Computed values

## Rb2TcCl6 [I4/mmm]
r2SCAN+rVV10 results
shortest Tc–Cl distance: 2.36 Å
shortest Rb–Cl distance: 3.49 Å

## Ca$_{2}$In [No. 194]
r2SCAN results
shortest Ca–In distance: 3.20 Å
shortest Ca–Ca distance: 3.57 Å

## Sr$_{2}$CaIrO$_{6}$ [No. 87]
r2SCAN results
shortest Ir–O distance: 1.92 Å
shortest Ca–O distance: 2.23 Å
shortest Sr–O distance: 2.59 Å

## Cu$_{3}$CoS$_{4}$ [No. 215]
r2SCAN results
shortest Co–S distance: 2.24 Å
shortest Cu–S distance: 2.27 Å

## Ta4Co5As5 [I-4]
r2SCAN results
shortest Ta–Co distance: 2.38 Å
shortest Co–As distance: 2.39 Å

## MgCrAs2O7 [P21/c]
r2SCAN+U results
shortest As–O distance: 1.65 Å
shortest Cr–O distance: 2.00 Å
shortest Mg–O distance: 2.04 Å

## RaTi(AsO$_{4}$)$_{2}$ [No. 12]
r2SCAN results
shortest As–O distance: 1.66 Å
shortest Ti–O distance: 1.90 Å
shortest Ra–O distance: 2.86 Å

## Zr$_{3}$PdPt$_{2}$Zn$_{2}$Al [No. 38]
r2SCAN results
shortest Pd–Al distance: 2.51 Å
shortest Pd–Zn distance: 2.61 Å
shortest Pt–Al distance: 2.67 Å
shortest Zr–Pt distance: 2.80 Å

## Nb$_{2}$ZnIn [No. 139]
r2SCAN results
shortest Nb–Nb distance: 2.83 Å
shortest Zn–In distance: 2.83 Å

## Ca$_{2}$Ir$_{2}$GaAl$_{3}$ [No. 8]
r2SCAN results
shortest Ir–Al distance: 2.50 Å
shortest Ir–Ga distance: 2.55 Å
shortest Ca–Ir distance: 2.89 Å

## FeCo$_{2}$CuN [No. 123]
r2SCAN results
shortest Co–N distance: 1.86 Å
shortest Fe–N distance: 1.90 Å
shortest Fe–Cu distance: 2.63 Å

## Ti$_{2}$In$_{3}$ [No. 83]
r2SCAN results
shortest In–In distance: 2.88 Å
shortest Ti–In distance: 2.93 Å

## Na$_{2}$Cu$_{2}$PuSe$_{4}$ [No. 12]
r2SCAN results
shortest Cu–Se distance: 2.45 Å
shortest Pu–Se distance: 2.84 Å
shortest Na–Se distance: 3.02 Å

## Co5Si [P4/mmm]
r2SCAN results
shortest Co–Si distance: 2.33 Å
shortest Co–Co distance: 2.45 Å

## TmH$_{2}$ [No. 225]
r2SCAN results
shortest Tm–H distance: 2.19 Å

## LaUBe$_{26}$ [No. 209]
r2SCAN results
shortest Be–Be distance: 2.16 Å
shortest U–Be distance: 3.02 Å
shortest La–Be distance: 3.06 Å